Simulation summary

Within r²SCAN+rVV10, TiSi2(021) (Cmcm) on hexagonal LaBr3(10-10) is found to have a shortest distance across of 2.69 Å and an interface dipole of 0.295 eV. Within r²SCAN+rVV10, hexagonal Ta2GaC(0001) on trigonal Ag2BaS2(10-11) is found to have a shortest distance across of 2.47 Å and an interface dipole of 2.19 eV. cubic ZrB12(110) on cubic ScPtSb(110) was studied in r²SCAN+rVV10, where its shortest distance across equals 2.11 Å and its interface dipole equals 1.06 eV. Im-3m Fe(110) on I-42d CuAlSe2(110) was studied in r²SCAN+rVV10, where its shortest distance across equals 2.35 Å and its interface dipole equals 0.638 eV. tetragonal BiOF(001) on cubic Cu3NbS4(100) was studied in r²SCAN+rVV10, where its shortest distance across equals 2.07 Å. Within r²SCAN+rVV10, fcc Pd(100) on zircon-type HfSiO4(110) is found to have a shortest distance across of 2.16 Å and an interface dipole of -0.0108 eV. rhombohedral Sb(0001) on trigonal La2O3(0001) was studied in r²SCAN+rVV10, where its shortest distance across equals 3.19 Å and its interface dipole equals 0.362 eV. Within r²SCAN+rVV10, orthorhombic NiSi(001) on trigonal CaMg2As2(10-11) is found to have a shortest distance across of 2.42 Å and an interface dipole of 1.50 eV. P63/mmc Mo2GaC(0001) on Fd-3m CoCr2O4(111) was studied in r²SCAN+rVV10, where its shortest distance across equals 2.03 Å and its interface dipole equals 0.326 eV. TiSi2(001) (Fddd) on orthorhombic Si2N2O(110), lattice match 4 was studied in r²SCAN+rVV10, where its shortest distance across equals 1.82 Å and its interface dipole equals -0.611 eV. cubic ScAl3(110) on monoclinic Cu2GeSe3(010) was studied in r²SCAN+rVV10, where its shortest distance across equals 2.46 Å and its interface dipole equals -1.43 eV. Within r²SCAN+rVV10, tetragonal CoPt(001) on cubic InP(100) is found to have a shortest distance across of 2.31 Å and an interface dipole of -0.723 eV. cubic SrSe(100) on SiO2(001) (I-42d) was studied in r²SCAN+rVV10, where its shortest distance across equals 2.24 Å. Within r²SCAN+rVV10, cubic TiN(100) on orthorhombic CsS(010) is found to have a shortest distance across of 2.57 Å and an interface dipole of 0.521 eV. Within r²SCAN+rVV10, cubic PrB6(111) on orthorhombic GeSe(100) is found to have a shortest distance across of 2.30 Å and an interface dipole of -0.244 eV. Within r²SCAN+rVV10, tetragonal BaNb4O6(001) on tetragonal CuGaTe2(110) is found to have a shortest distance across of 3.36 Å and an interface dipole of -3.34 eV. Within r²SCAN+rVV10, tetragonal Mn2Au(001) on cubic SrO(100) is found to have a shortest distance across of 2.40 Å and an interface dipole of 2.05 eV. Within r²SCAN+rVV10, Fm-3m Cu(111) on Pnma YCuS2(001) is found to have a shortest distance across of 2.33 Å and an interface dipole of 0.673 eV. Within r²SCAN+rVV10, hexagonal Pt2B(0001) on cuprite Cu2O(111) is found to have a shortest distance across of 2.05 Å and an interface dipole of 0.568 eV. Within r²SCAN+rVV10, orthorhombic Pd3Te2(010) on cubic RuSi(110) is found to have a shortest distance across of 2.32 Å and an interface dipole of -0.241 eV. cubic CsAu(100) on cubic InP(100), lattice match 2 was studied in r²SCAN+rVV10, where its shortest distance across equals 2.47 Å and its interface dipole equals -1.45 eV. Fm-3m Pd(111) on P42/mnm ZnF2(101) was studied in r²SCAN+rVV10, where its shortest distance across equals 2.23 Å and its interface dipole equals -0.569 eV. Within r²SCAN+rVV10, tetragonal NbPd3(001) on orthorhombic CaZrO3(010) is found to have a shortest distance across of 2.00 Å and an interface dipole of 1.68 eV. Fm-3m Pd(100) on F-43m HfPdSn(100) was studied in r²SCAN+rVV10, where its shortest distance across equals 2.57 Å and its interface dipole equals 0.949 eV. Within r²SCAN+rVV10, hexagonal Yb3Si5(10-10) on rhombohedral Ge4As2Te7(0001) is found to have a shortest distance across of 2.64 Å and an interface dipole of -0.779 eV. Within r²SCAN+rVV10, tetragonal VNi3(112) on hexagonal WSe2(0001) is found to have a shortest distance across of 2.34 Å and an interface dipole of 0.786 eV. Within r²SCAN+rVV10, orthorhombic Y3Ge5(010) on rhombohedral SbI3(01-12) is found to have a shortest distance across of 2.55 Å and an interface dipole of -1.23 eV. δ-NbN(100) on tetragonal SnF4(001) was studied in r²SCAN+rVV10, where its shortest distance across equals 1.92 Å and its interface dipole equals -4.04 eV. Within r²SCAN+rVV10, cubic LaMg(100) on tetragonal BaTiO3(100) is found to have a shortest distance across of 2.54 Å and an interface dipole of -1.76 eV. Within r²SCAN+rVV10, bcc Ta(110) on tetragonal BaTe3(100) is found to have a shortest distance across of 2.72 Å and an interface dipole of -0.451 eV. Im-3m Ta(110) on C2/m Al2O3(100) was studied in r²SCAN+rVV10, where its shortest distance across equals 2.30 Å and its interface dipole equals 1.85 eV. Within r²SCAN+rVV10, P63/mmc C(0001) on F-43m BeS(110) is found to have a shortest distance across of 3.43 Å and an interface dipole of -0.161 eV.